{"formula": "orthorhombic La2O4Zn", "sg": "Pnma", "xc": "r²SCAN+rVV10", "net magnetic moment [μB per atom]": 0.00}
{"formula": "TlAgSe", "sg": "Pnma", "xc": "HSE06+D3", "net magnetic moment [μB per atom]": 0.00}